Calculated properties

1. monoclinic In3S6Sc (space group P21/m), Y_Sc, substitution level 1/4: hybrid DFT (HSE06) (remark: doubtful: it includes the strain energy of another functional's geometry) ΔE_sub -0.96 eV